Relaxed structures from a DFT study of these cases:
- a 2-atom Pd cluster on hydroxylated monoclinic HfO2(-111), with 2.3 terminal OH and 2.3 bridging OH per nm²
- a single Pd adatom on hydroxylated monoclinic HfO2(-111), with 2.3 terminal OH and 2.3 bridging OH per nm²
- a 3-atom Pd cluster on hydroxylated monoclinic HfO2(-111), with 2.3 terminal OH and 2.3 bridging OH per nm²
- a 4-atom Pd cluster on hydroxylated monoclinic HfO2(-111), with 2.3 terminal OH and 2.3 bridging OH per nm²
- a 5-atom Pd cluster on hydroxylated monoclinic HfO2(-111), with 2.3 terminal OH and 2.3 bridging OH per nm²
- a 6-atom Pd cluster on hydroxylated monoclinic HfO2(-111), with 2.3 terminal OH and 2.3 bridging OH per nm²

They can include metastable forms and reference structures, such as a clean host or a free molecule. Learned potentials proposed many of the starting structures, and made any amorphous part.

A slab (H12Hf36O78Pd2), relaxed in r2SCAN+rVV10 with the first 45 atoms held:
128
Lattice="11.8704 0 0 -4.9449 11.0328 0 0 0 29.8" pbc="T T F"
H 5.752 0.768 2.002
H 0.146 4.445 2.002
H 6.412 8.123 2.002
O 6.536 0.736 2.554
O 0.931 4.414 2.554
O 7.197 8.091 2.554
H 7.313 2.318 2.788
H 1.708 5.995 2.788
H -3.897 9.673 2.788
O 7.826 3.063 3.194
O 2.221 6.74 3.194
O -3.384 10.418 3.194
O 10.59 0.437 3.717
O 4.985 4.115 3.717
O -0.62 7.792 3.717
O 4.18 0.523 3.891
O -1.425 4.201 3.891
O 4.84 7.878 3.891
O 1.743 1.993 4.308
Hf 9.5 2.306 4.263
O 8.008 5.67 4.308
Hf 3.895 5.984 4.263
O 2.403 9.348 4.308
Hf -1.71 9.662 4.263
Hf 6.26 0.164 4.484
O 8.253 0.694 4.527
Hf 3.756 2.563 4.467
Hf 0.655 3.842 4.484
O 2.648 4.372 4.527
Hf -1.849 6.241 4.467
Hf 6.92 7.519 4.484
O -2.957 8.05 4.527
Hf 4.416 9.918 4.467
Hf 0.508 0.409 4.787
Hf 6.773 4.087 4.787
Hf 1.168 7.764 4.787
O 5.818 2.115 5.187
O 0.212 5.793 5.187
O 6.478 9.47 5.187
O -0.556 2.245 5.378
O 5.71 5.923 5.378
O 0.105 9.6 5.378
O 8.502 3.201 5.728
O 2.897 6.879 5.728
O -2.708 10.556 5.728
O 3.696 2.761 6.432
O -1.913 6.449 6.437
O 4.373 10.131 6.434
O 6.614 0.148 6.803
O 1.003 3.831 6.779
O 7.281 7.514 6.8
O 0.2 0.294 6.944
O 6.476 3.982 6.939
O 0.858 7.652 6.94
Hf 5.479 1.981 7.315
Hf -0.116 5.656 7.287
Hf 6.161 9.334 7.299
Hf -0.266 2.278 7.546
Hf 5.996 5.959 7.544
O 4.226 0.407 7.611
O -1.382 4.087 7.612
O 4.887 7.767 7.592
Hf 0.384 9.629 7.569
O 9.631 1.668 7.694
Hf 8.519 3.495 7.742
O 4.026 5.366 7.673
Hf 2.907 7.17 7.741
O -1.598 9.037 7.679
Hf -2.696 10.863 7.755
Hf 8.359 0.102 7.979
Hf 2.76 3.801 7.979
Hf -2.854 7.484 8.007
O 1.751 1.809 8.343
O 2.445 9.143 8.33
O 8.034 5.471 8.359
O 7.249 1.958 8.504
O 1.626 5.633 8.498
O -3.972 9.326 8.546
O 4.543 3.03 8.838
O -1.076 6.664 8.843
O 5.183 10.285 8.871
O -0.3 2.544 9.587
O 6.006 6.277 9.582
O 0.376 9.794 9.598
O 8.795 3.518 9.916
O 3.215 7.188 9.908
O -2.347 10.95 9.909
O 2.423 3.671 10.061
O -3.211 7.346 10.122
O 3.065 11.001 10.082
Hf 1.446 1.707 10.512
Hf 7.748 5.361 10.489
Hf 2.127 8.994 10.472
O 5.543 1.355 10.569
Hf 7.542 1.921 10.736
Hf 4.496 3.265 10.841
O -0.017 5.033 10.752
Hf 1.978 5.589 10.805
Hf -1.109 6.86 10.798
Hf -3.561 9.369 10.831
Hf 5.134 10.563 10.823
O 0.187 0.126 10.851
O 6.504 3.779 10.945
Hf 5.006 7.165 11.046
O 0.913 7.403 11.003
O 6.323 8.769 10.971
Hf -1.284 3.456 11.05
Hf -0.584 10.796 11.123
O -1.526 8.827 11.331
O 9.568 1.556 11.442
O 4.063 5.277 11.419
O -2.359 5.326 11.586
O 3.92 8.996 11.557
O 3.159 1.897 11.722
O 0.361 2.692 12.127
O 6.655 6.307 12.137
O 1.138 9.966 12.088
H 0.898 3.436 12.518
H 1.622 10.669 12.561
O 1.709 4.945 12.721
H 7.157 6.939 12.663
O 7.077 1.477 12.761
Pd 2.372 0.256 12.858
O -3.601 9.411 12.961
Pd 4.889 1.634 13.127
H 2.509 4.872 13.249
H -2.897 8.873 13.338
H 7.773 1.569 13.419

A slab (H12Hf36O78Pd2), relaxed in r2SCAN+rVV10 with the first 45 atoms held:
128
Lattice="11.8704 0 0 -4.9449 11.0328 0 0 0 29.8" pbc="T T F"
H 5.752 0.768 2.002
H 0.146 4.445 2.002
H 6.412 8.123 2.002
O 6.536 0.736 2.554
O 0.931 4.414 2.554
O 7.197 8.091 2.554
H 7.313 2.318 2.788
H 1.708 5.995 2.788
H -3.897 9.673 2.788
O 7.826 3.063 3.194
O 2.221 6.74 3.194
O -3.384 10.418 3.194
O 10.59 0.437 3.717
O 4.985 4.115 3.717
O -0.62 7.792 3.717
O 4.18 0.523 3.891
O -1.425 4.201 3.891
O 4.84 7.878 3.891
O 1.743 1.993 4.308
Hf 9.5 2.306 4.263
O 8.008 5.67 4.308
Hf 3.895 5.984 4.263
O 2.403 9.348 4.308
Hf -1.71 9.662 4.263
Hf 6.26 0.164 4.484
O 8.253 0.694 4.527
Hf 3.756 2.563 4.467
Hf 0.655 3.842 4.484
O 2.648 4.372 4.527
Hf -1.849 6.241 4.467
Hf 6.92 7.519 4.484
O -2.957 8.05 4.527
Hf 4.416 9.918 4.467
Hf 0.508 0.409 4.787
Hf 6.773 4.087 4.787
Hf 1.168 7.764 4.787
O 5.818 2.115 5.187
O 0.212 5.793 5.187
O 6.478 9.47 5.187
O -0.556 2.245 5.378
O 5.71 5.923 5.378
O 0.105 9.6 5.378
O 8.502 3.201 5.728
O 2.897 6.879 5.728
O -2.708 10.556 5.728
O 3.709 2.775 6.434
O -1.902 6.45 6.433
O 4.355 10.132 6.435
O 6.621 0.157 6.797
O 1.01 3.825 6.797
O 7.271 7.512 6.778
O 0.202 0.301 6.944
O 6.465 3.973 6.944
O 0.867 7.655 6.94
Hf 5.497 1.979 7.296
Hf -0.116 5.655 7.3
Hf 6.15 9.334 7.287
Hf 5.996 5.959 7.538
Hf 0.393 9.636 7.547
O 4.227 0.41 7.596
Hf -0.272 2.278 7.584
O -1.377 4.09 7.607
O 4.878 7.766 7.598
O 9.62 1.682 7.691
O 4.022 5.349 7.698
Hf 2.907 7.167 7.749
O -1.576 9.039 7.685
Hf -2.698 10.852 7.747
Hf 8.518 3.506 7.75
Hf 8.358 0.122 8.004
Hf 2.751 3.783 7.988
Hf -2.847 7.481 7.975
O 1.785 1.791 8.343
O 8.03 5.491 8.325
O 2.427 9.143 8.355
O 7.239 1.965 8.537
O 1.626 5.628 8.513
O -3.976 9.311 8.498
O 5.193 10.339 8.841
O 4.529 2.94 8.863
O -1.06 6.677 8.855
O -0.259 2.51 9.613
O 5.991 6.251 9.565
O 0.399 9.941 9.583
O 8.848 3.59 9.893
O 3.195 7.203 9.921
O -2.395 10.872 9.915
O 2.42 3.66 10.087
O -3.169 7.351 10.067
O 3.046 11.006 10.109
Hf 1.464 1.663 10.498
Hf 7.732 5.394 10.477
Hf 2.145 9.037 10.496
O 6.267 8.725 10.749
Hf 7.644 1.998 10.798
Hf 4.486 3.211 10.814
O -0.041 5.091 10.791
Hf 1.969 5.604 10.791
Hf -1.109 6.915 10.824
Hf -3.617 9.281 10.81
Hf 5.157 10.539 10.796
O 5.662 1.412 10.934
O 6.469 3.813 10.857
O 0.252 0.073 11.023
Hf 5.001 7.14 11.04
O 0.898 7.462 10.983
Hf -0.597 10.841 11.046
Hf -1.285 3.486 11.136
O 9.667 1.473 11.275
O 4.053 5.243 11.4
O -1.537 8.945 11.42
O 3.275 1.645 11.554
O 3.918 9.005 11.584
O -2.403 5.468 11.685
O 0.569 2.693 12.141
O 6.664 6.375 12.11
O 1.06 10.007 12.138
H 1.086 3.49 12.459
H 7.192 7.123 12.503
H 1.56 10.658 12.646
O 1.727 5.011 12.731
O 7.978 8.649 12.728
Pd 8.367 3.923 12.833
O 7.547 1.968 12.948
H 2.539 4.977 13.244
H 8.338 1.544 13.31
H -3.098 8.598 13.267
Pd -1.154 3.037 13.593

A slab (H12Hf36O78Pd2), relaxed in r2SCAN+rVV10 with the first 45 atoms held:
128
Lattice="11.8704 0 0 -4.9449 11.0328 0 0 0 29.8" pbc="T T F"
H 5.752 0.768 2.002
H 0.146 4.445 2.002
H 6.412 8.123 2.002
O 6.536 0.736 2.554
O 0.931 4.414 2.554
O 7.197 8.091 2.554
H 7.313 2.318 2.788
H 1.708 5.995 2.788
H -3.897 9.673 2.788
O 7.826 3.063 3.194
O 2.221 6.74 3.194
O -3.384 10.418 3.194
O 10.59 0.437 3.717
O 4.985 4.115 3.717
O -0.62 7.792 3.717
O 4.18 0.523 3.891
O -1.425 4.201 3.891
O 4.84 7.878 3.891
O 1.743 1.993 4.308
Hf 9.5 2.306 4.263
O 8.008 5.67 4.308
Hf 3.895 5.984 4.263
O 2.403 9.348 4.308
Hf -1.71 9.662 4.263
Hf 6.26 0.164 4.484
O 8.253 0.694 4.527
Hf 3.756 2.563 4.467
Hf 0.655 3.842 4.484
O 2.648 4.372 4.527
Hf -1.849 6.241 4.467
Hf 6.92 7.519 4.484
O -2.957 8.05 4.527
Hf 4.416 9.918 4.467
Hf 0.508 0.409 4.787
Hf 6.773 4.087 4.787
Hf 1.168 7.764 4.787
O 5.818 2.115 5.187
O 0.212 5.793 5.187
O 6.478 9.47 5.187
O -0.556 2.245 5.378
O 5.71 5.923 5.378
O 0.105 9.6 5.378
O 8.502 3.201 5.728
O 2.897 6.879 5.728
O -2.708 10.556 5.728
O 3.698 2.78 6.435
O -1.903 6.456 6.433
O 4.369 10.133 6.431
O 6.609 0.16 6.777
O 1.012 3.833 6.802
O 7.282 7.5 6.798
O 0.21 0.299 6.943
O 6.469 3.98 6.943
O 0.861 7.652 6.947
Hf 5.487 1.982 7.29
Hf -0.121 5.666 7.31
Hf 6.16 9.331 7.298
Hf -0.27 2.283 7.543
Hf 0.393 9.638 7.545
O 4.215 0.414 7.593
O -1.384 4.082 7.59
Hf 5.991 5.961 7.567
O 4.891 7.77 7.585
O 9.629 1.687 7.688
Hf 8.509 3.5 7.75
O 4.014 5.362 7.679
Hf 2.912 7.189 7.745
O -1.577 9.027 7.715
Hf -2.697 10.838 7.751
Hf 8.361 0.125 7.97
Hf 2.753 3.801 7.996
Hf -2.84 7.452 8.009
O 2.43 9.176 8.321
O 1.773 1.788 8.359
O 8.025 5.476 8.369
O 7.227 1.956 8.502
O 1.647 5.637 8.536
O -3.975 9.299 8.524
O 5.209 10.354 8.849
O 4.531 2.993 8.851
O -1.111 6.579 8.86
O -0.263 2.573 9.582
O 5.966 6.191 9.609
O 0.403 9.988 9.565
O 8.805 3.515 9.909
O 3.298 7.27 9.866
O -2.407 10.877 9.931
O 8.044 0.006 10.065
O 2.394 3.676 10.11
O -3.169 7.347 10.132
Hf 1.482 1.686 10.486
Hf 7.716 5.354 10.513
Hf 2.129 9.078 10.473
O 0.863 7.486 10.556
O 5.597 1.409 10.778
Hf 7.586 1.935 10.801
Hf 4.484 3.219 10.808
Hf 2.021 5.708 10.76
O 6.232 8.762 10.791
Hf -3.635 9.282 10.829
Hf 5.167 10.61 10.81
O 0.054 5.069 10.914
Hf -1.128 6.862 10.88
O 0.245 0.106 10.987
Hf -1.271 3.481 11.04
O 6.507 3.769 11.013
Hf -0.605 10.857 11.035
Hf 4.993 7.155 11.115
O 9.671 1.595 11.419
O 4.015 5.188 11.375
O -1.523 8.969 11.488
O 3.247 1.678 11.583
O -2.362 5.279 11.573
O 3.915 9.166 11.673
O 0.385 2.629 12.136
O 6.697 6.373 12.119
O 1.059 10.082 12.107
H 7.209 7.114 12.533
H 1.596 10.822 12.509
O 7.327 1.297 12.726
H 0.898 3.239 12.674
Pd 2.902 7.697 12.784
O -3.893 8.694 12.756
O 1.705 5.972 12.939
Pd 0.006 7.693 13.033
H 8.131 1.245 13.249
H -3.085 8.635 13.275
H 2.1 5.415 13.619

A slab (H12Hf36O78Pd2), relaxed in PBEsol with the first 45 atoms held:
128
Lattice="11.8704 0 0 -4.9449 11.0328 0 0 0 29.8" pbc="T T F"
H 5.752 0.768 2.002
H 0.146 4.445 2.002
H 6.412 8.123 2.002
O 6.536 0.736 2.554
O 0.931 4.414 2.554
O 7.197 8.091 2.554
H 7.313 2.318 2.788
H 1.708 5.995 2.788
H -3.897 9.673 2.788
O 7.826 3.063 3.194
O 2.221 6.74 3.194
O -3.384 10.418 3.194
O 10.59 0.437 3.717
O 4.985 4.115 3.717
O -0.62 7.792 3.717
O 4.18 0.523 3.891
O -1.425 4.201 3.891
O 4.84 7.878 3.891
O 1.743 1.993 4.308
Hf 9.5 2.306 4.263
O 8.008 5.67 4.308
Hf 3.895 5.984 4.263
O 2.403 9.348 4.308
Hf -1.71 9.662 4.263
Hf 6.26 0.164 4.484
O 8.253 0.694 4.527
Hf 3.756 2.563 4.467
Hf 0.655 3.842 4.484
O 2.648 4.372 4.527
Hf -1.849 6.241 4.467
Hf 6.92 7.519 4.484
O -2.957 8.05 4.527
Hf 4.416 9.918 4.467
Hf 0.508 0.409 4.787
Hf 6.773 4.087 4.787
Hf 1.168 7.764 4.787
O 5.818 2.115 5.187
O 0.212 5.793 5.187
O 6.478 9.47 5.187
O -0.556 2.245 5.378
O 5.71 5.923 5.378
O 0.105 9.6 5.378
O 8.502 3.201 5.728
O 2.897 6.879 5.728
O -2.708 10.556 5.728
O 3.697 2.764 6.431
O -1.912 6.457 6.436
O 4.378 10.139 6.434
O 6.614 0.151 6.804
O 1.001 3.835 6.778
O 7.283 7.519 6.802
O 0.203 0.296 6.941
O 6.481 3.983 6.937
O 0.861 7.652 6.936
Hf 5.475 1.978 7.311
Hf -0.119 5.654 7.28
Hf 6.162 9.332 7.293
Hf -0.261 2.282 7.547
Hf 6 5.965 7.542
O 4.224 0.406 7.602
O -1.386 4.088 7.605
O 4.885 7.768 7.579
Hf 0.388 9.631 7.563
O 9.633 1.671 7.704
Hf 8.515 3.495 7.742
O 4.03 5.37 7.679
Hf 2.905 7.169 7.74
O -1.596 9.043 7.686
Hf -2.702 10.867 7.759
Hf 8.362 0.105 7.982
Hf 2.762 3.805 7.979
Hf -2.853 7.494 8.016
O 1.744 1.813 8.346
O 2.448 9.143 8.325
O 8.029 5.474 8.362
O 7.248 1.956 8.505
O 1.625 5.633 8.498
O -3.971 9.331 8.548
O 4.539 3.028 8.833
O -1.079 6.662 8.837
O 5.183 10.274 8.872
O -0.304 2.557 9.586
O 6.009 6.301 9.58
O 0.38 9.783 9.59
O 8.781 3.519 9.917
O 3.216 7.186 9.906
O -2.338 10.966 9.913
O 2.426 3.677 10.052
O -3.208 7.355 10.126
O 3.065 11 10.078
Hf 1.44 1.725 10.529
Hf 7.745 5.362 10.486
Hf 2.132 8.989 10.466
O 5.528 1.354 10.553
Hf 7.534 1.924 10.723
O 0.182 0.137 10.845
Hf 4.486 3.267 10.842
O -0.019 5.042 10.755
Hf 1.978 5.595 10.794
Hf -1.114 6.855 10.79
Hf -3.552 9.393 10.841
Hf 5.132 10.565 10.82
O 6.497 3.781 10.95
O 0.913 7.403 11.007
O 6.337 8.781 11.019
Hf -1.286 3.459 11.053
Hf 5.009 7.168 11.051
Hf -0.568 10.77 11.119
O -1.521 8.824 11.338
O 9.549 1.558 11.442
O 4.057 5.286 11.426
O 3.928 8.995 11.543
O -2.361 5.327 11.577
O 3.118 1.983 11.784
O 0.35 2.721 12.123
O 6.652 6.301 12.135
O 1.161 9.969 12.078
H 0.91 3.506 12.491
H 1.632 10.732 12.514
H 7.16 6.959 12.642
O 7.038 1.424 12.748
O 1.697 4.883 12.694
Pd 2.386 0.29 12.822
O -3.538 9.466 12.98
Pd 4.884 1.615 13.079
H 2.518 4.767 13.201
H -2.781 8.932 13.286
H 7.727 1.525 13.426

A slab (H12Hf36O78Pd2), relaxed in rev-vdW-DF2 with the first 45 atoms held:
128
Lattice="11.8704 0 0 -4.9449 11.0328 0 0 0 29.8" pbc="T T F"
H 5.752 0.768 2.002
H 0.146 4.445 2.002
H 6.412 8.123 2.002
O 6.536 0.736 2.554
O 0.931 4.414 2.554
O 7.197 8.091 2.554
H 7.313 2.318 2.788
H 1.708 5.995 2.788
H -3.897 9.673 2.788
O 7.826 3.063 3.194
O 2.221 6.74 3.194
O -3.384 10.418 3.194
O 10.59 0.437 3.717
O 4.985 4.115 3.717
O -0.62 7.792 3.717
O 4.18 0.523 3.891
O -1.425 4.201 3.891
O 4.84 7.878 3.891
O 1.743 1.993 4.308
Hf 9.5 2.306 4.263
O 8.008 5.67 4.308
Hf 3.895 5.984 4.263
O 2.403 9.348 4.308
Hf -1.71 9.662 4.263
Hf 6.26 0.164 4.484
O 8.253 0.694 4.527
Hf 3.756 2.563 4.467
Hf 0.655 3.842 4.484
O 2.648 4.372 4.527
Hf -1.849 6.241 4.467
Hf 6.92 7.519 4.484
O -2.957 8.05 4.527
Hf 4.416 9.918 4.467
Hf 0.508 0.409 4.787
Hf 6.773 4.087 4.787
Hf 1.168 7.764 4.787
O 5.818 2.115 5.187
O 0.212 5.793 5.187
O 6.478 9.47 5.187
O -0.556 2.245 5.378
O 5.71 5.923 5.378
O 0.105 9.6 5.378
O 8.502 3.201 5.728
O 2.897 6.879 5.728
O -2.708 10.556 5.728
O 3.692 2.763 6.447
O 4.369 10.132 6.449
O -1.917 6.45 6.451
O 6.617 0.149 6.819
O 1.007 3.83 6.794
O 7.285 7.514 6.816
O 0.2 0.291 6.961
O 6.476 3.978 6.955
O 0.858 7.649 6.956
Hf 5.478 1.981 7.329
Hf -0.116 5.655 7.302
Hf 6.16 9.333 7.315
O 4.222 0.406 7.634
Hf -0.263 2.278 7.572
O -1.386 4.085 7.633
Hf 5.998 5.959 7.57
O 4.883 7.765 7.612
Hf 0.387 9.629 7.597
O 9.631 1.662 7.712
O 4.026 5.359 7.691
O -1.598 9.032 7.698
Hf 8.513 3.488 7.76
Hf 2.901 7.162 7.76
Hf -2.702 10.856 7.777
Hf 8.358 0.096 8.013
Hf 2.759 3.794 8.014
Hf -2.855 7.478 8.042
O 1.749 1.805 8.378
O 8.032 5.467 8.394
O 2.444 9.138 8.364
O 7.244 1.951 8.544
O 1.621 5.625 8.535
O -3.976 9.319 8.584
O 4.548 3.021 8.878
O -1.072 6.657 8.88
O 5.185 10.275 8.911
O -0.309 2.536 9.627
O 5.999 6.274 9.624
O 0.369 9.791 9.639
O 3.217 7.179 9.946
O 8.797 3.512 9.954
O -2.345 10.945 9.952
O 2.424 3.662 10.111
O 3.064 10.992 10.129
O -3.21 7.339 10.171
Hf 7.749 5.354 10.537
Hf 2.124 8.986 10.52
O 5.543 1.348 10.63
Hf 1.444 1.698 10.563
Hf 7.543 1.915 10.793
O -0.015 5.022 10.802
Hf -1.111 6.848 10.848
O 0.182 0.12 10.91
Hf 4.493 3.251 10.896
Hf 1.98 5.583 10.867
Hf -3.557 9.365 10.893
Hf 5.129 10.55 10.875
O 6.502 3.774 11.007
O 6.324 8.76 11.031
Hf -1.287 3.443 11.113
Hf 5.004 7.153 11.111
O 0.911 7.396 11.066
Hf -0.587 10.787 11.192
O -1.523 8.817 11.399
O 9.563 1.547 11.512
O 4.06 5.267 11.492
O 3.915 8.984 11.625
O -2.362 5.314 11.654
O 3.153 1.885 11.795
O 0.362 2.684 12.193
O 6.658 6.293 12.206
O 1.142 9.955 12.154
H 0.904 3.442 12.589
H 1.632 10.669 12.628
H 7.165 6.93 12.741
O 7.076 1.459 12.835
O 1.699 4.933 12.794
Pd 2.356 0.241 12.937
O -3.601 9.383 13.044
Pd 4.888 1.633 13.224
H 2.501 4.862 13.336
H -2.873 8.845 13.407
H 7.774 1.563 13.502

A slab (H12Hf36O78Pd3, net moment 2 μB), relaxed in r2SCAN+rVV10 with the first 45 atoms held:
129
Lattice="11.8704 0 0 -4.9449 11.0328 0 0 0 29.8" pbc="T T F"
H 5.752 0.768 2.002
H 0.146 4.445 2.002
H 6.412 8.123 2.002
O 6.536 0.736 2.554
O 0.931 4.414 2.554
O 7.197 8.091 2.554
H 7.313 2.318 2.788
H 1.708 5.995 2.788
H -3.897 9.673 2.788
O 7.826 3.063 3.194
O 2.221 6.74 3.194
O -3.384 10.418 3.194
O 10.59 0.437 3.717
O 4.985 4.115 3.717
O -0.62 7.792 3.717
O 4.18 0.523 3.891
O -1.425 4.201 3.891
O 4.84 7.878 3.891
O 1.743 1.993 4.308
Hf 9.5 2.306 4.263
O 8.008 5.67 4.308
Hf 3.895 5.984 4.263
O 2.403 9.348 4.308
Hf -1.71 9.662 4.263
Hf 6.26 0.164 4.484
O 8.253 0.694 4.527
Hf 3.756 2.563 4.467
Hf 0.655 3.842 4.484
O 2.648 4.372 4.527
Hf -1.849 6.241 4.467
Hf 6.92 7.519 4.484
O -2.957 8.05 4.527
Hf 4.416 9.918 4.467
Hf 0.508 0.409 4.787
Hf 6.773 4.087 4.787
Hf 1.168 7.764 4.787
O 5.818 2.115 5.187
O 0.212 5.793 5.187
O 6.478 9.47 5.187
O -0.556 2.245 5.378
O 5.71 5.923 5.378
O 0.105 9.6 5.378
O 8.502 3.201 5.728
O 2.897 6.879 5.728
O -2.708 10.556 5.728
O 3.696 2.754 6.432
O -1.911 6.448 6.436
O 4.369 10.126 6.435
O 6.607 0.151 6.798
O 0.999 3.826 6.781
O 7.278 7.511 6.798
O 0.204 0.292 6.942
O 6.474 3.975 6.938
O 0.86 7.655 6.945
Hf 5.489 1.978 7.298
Hf -0.118 5.66 7.292
Hf 6.158 9.337 7.297
Hf -0.276 2.276 7.539
Hf 5.995 5.956 7.543
O 4.225 0.413 7.633
O -1.382 4.086 7.62
O 4.894 7.768 7.618
Hf 0.383 9.635 7.592
O 9.62 1.673 7.671
Hf 8.513 3.488 7.749
O 4.02 5.364 7.658
Hf 2.908 7.175 7.741
O -1.596 9.034 7.687
Hf -2.688 10.849 7.759
Hf 8.355 0.109 7.984
Hf 2.754 3.804 7.967
Hf -2.852 7.468 8.002
O 1.752 1.797 8.346
O 2.446 9.152 8.328
O 8.034 5.465 8.354
O 7.234 1.951 8.518
O 1.628 5.638 8.489
O -3.971 9.315 8.542
O 4.556 3.033 8.829
O -1.073 6.661 8.847
O 5.206 10.337 8.855
O -0.311 2.512 9.582
O 5.993 6.22 9.58
O 0.38 9.839 9.616
O 8.792 3.507 9.921
O 3.209 7.187 9.903
O 2.417 3.683 10.039
O -2.39 10.914 9.956
O -3.207 7.319 10.106
O 3.086 11.011 10.084
Hf 1.434 1.682 10.479
Hf 7.745 5.352 10.499
Hf 2.117 9.005 10.471
O 5.562 1.405 10.718
O -0.011 5.023 10.743
Hf 7.553 1.914 10.798
Hf 4.504 3.263 10.79
Hf 1.98 5.592 10.792
Hf -1.11 6.851 10.811
O 6.287 8.757 10.833
Hf -3.575 9.313 10.813
Hf 5.143 10.563 10.81
O 0.221 0.102 10.994
O 6.515 3.773 11.007
Hf 5.004 7.155 11.031
O 0.909 7.401 10.991
Hf -1.287 3.448 11.052
Hf -0.605 10.846 11.197
O -1.533 8.817 11.341
O 4.058 5.268 11.414
O 9.606 1.562 11.457
O 3.209 1.813 11.531
O -2.35 5.306 11.583
O 3.935 9.003 11.553
O 0.403 2.707 12.124
O 6.681 6.36 12.117
O 1.206 9.977 12.074
H 0.906 3.501 12.466
H 1.751 10.683 12.485
H 7.237 7.021 12.565
O 1.72 4.941 12.719
O 7.185 1.366 12.791
O -3.75 8.918 12.864
H 2.515 4.918 13.259
H 7.313 9.214 13.294
H 7.956 1.395 13.368
Pd -2.049 10.274 13.374
Pd 2.612 1.76 13.614
Pd 4.946 0.755 13.677

A slab (H12Hf36O78Pd3, net moment 2 μB), relaxed in r2SCAN+rVV10 with the first 45 atoms held:
129
Lattice="11.8704 0 0 -4.9449 11.0328 0 0 0 29.8" pbc="T T F"
H 5.752 0.768 2.002
H 0.146 4.445 2.002
H 6.412 8.123 2.002
O 6.536 0.736 2.554
O 0.931 4.414 2.554
O 7.197 8.091 2.554
H 7.313 2.318 2.788
H 1.708 5.995 2.788
H -3.897 9.673 2.788
O 7.826 3.063 3.194
O 2.221 6.74 3.194
O -3.384 10.418 3.194
O 10.59 0.437 3.717
O 4.985 4.115 3.717
O -0.62 7.792 3.717
O 4.18 0.523 3.891
O -1.425 4.201 3.891
O 4.84 7.878 3.891
O 1.743 1.993 4.308
Hf 9.5 2.306 4.263
O 8.008 5.67 4.308
Hf 3.895 5.984 4.263
O 2.403 9.348 4.308
Hf -1.71 9.662 4.263
Hf 6.26 0.164 4.484
O 8.253 0.694 4.527
Hf 3.756 2.563 4.467
Hf 0.655 3.842 4.484
O 2.648 4.372 4.527
Hf -1.849 6.241 4.467
Hf 6.92 7.519 4.484
O -2.957 8.05 4.527
Hf 4.416 9.918 4.467
Hf 0.508 0.409 4.787
Hf 6.773 4.087 4.787
Hf 1.168 7.764 4.787
O 5.818 2.115 5.187
O 0.212 5.793 5.187
O 6.478 9.47 5.187
O -0.556 2.245 5.378
O 5.71 5.923 5.378
O 0.105 9.6 5.378
O 8.502 3.201 5.728
O 2.897 6.879 5.728
O -2.708 10.556 5.728
O 3.708 2.768 6.434
O -1.901 6.456 6.431
O 4.355 10.137 6.444
O 6.627 0.155 6.801
O 1.009 3.825 6.78
O 7.27 7.513 6.792
O 0.203 0.3 6.945
O 6.471 3.967 6.949
O 0.864 7.656 6.94
Hf 5.506 1.973 7.295
Hf -0.115 5.658 7.293
Hf 6.124 9.353 7.33
Hf -0.273 2.281 7.549
Hf 5.998 5.961 7.545
Hf 0.393 9.646 7.538
O 4.224 0.414 7.594
O -1.389 4.095 7.596
O 4.876 7.758 7.601
O 9.624 1.687 7.698
O 4.025 5.346 7.681
Hf 2.909 7.161 7.748
O -1.581 9.044 7.681
Hf -2.696 10.856 7.745
Hf 8.513 3.492 7.75
Hf 8.391 0.103 8.046
Hf 2.755 3.786 7.978
Hf -2.852 7.478 7.971
O 1.771 1.802 8.345
O 8.045 5.485 8.333
O 2.416 9.15 8.355
O 1.625 5.622 8.497
O -3.969 9.316 8.513
O 7.233 1.945 8.552
O -1.066 6.682 8.84
O 4.534 2.947 8.858
O 5.175 10.322 8.889
O -0.257 2.602 9.57
O 5.993 6.215 9.575
O 0.377 9.945 9.587
O 8.813 3.56 9.912
O 3.207 7.181 9.894
O -2.382 10.89 9.908
O 2.431 3.67 10.083
O -3.183 7.348 10.082
O 3.073 10.999 10.177
Hf 1.462 1.702 10.493
Hf 7.745 5.372 10.481
Hf 2.107 9.021 10.469
O -0.002 5.101 10.74
O 6.252 8.712 10.73
Hf -3.635 9.305 10.748
Hf 7.61 1.98 10.806
Hf 4.487 3.217 10.809
Hf 1.987 5.614 10.793
Hf -1.12 6.904 10.802
O 0.249 0.113 10.91
O 5.63 1.407 10.938
O 6.481 3.803 10.895
Hf -1.249 3.516 11.046
O 0.886 7.457 10.961
Hf 5.15 10.549 10.997
Hf 5.01 7.116 11.063
Hf -0.613 10.834 11.06
O 9.701 1.638 11.341
O 4.061 5.229 11.417
O -1.579 8.941 11.415
O 3.248 1.662 11.572
O -2.337 5.367 11.57
O 3.834 8.863 11.6
O 0.423 2.728 12.095
O 6.702 6.348 12.11
O 1.042 9.978 12.13
H 0.939 3.461 12.516
H 7.192 7.064 12.562
O 1.697 5.071 12.732
H 1.634 10.504 12.693
O -3.906 8.852 12.779
O 7.61 2.099 12.857
Pd 9.123 0.525 13.331
H 2.484 5.045 13.282
H -3.103 8.838 13.306
H 6.862 2.329 13.409
Pd 6.138 9.957 13.446
Pd 3.799 9.02 13.765
